Computed values

formula; symmetry; system; theory; static εr
NaMgBN₂; I-4m2, no. 119; ε_[001] = -1.5%, uniaxial; DFT (PBEsol); 6.0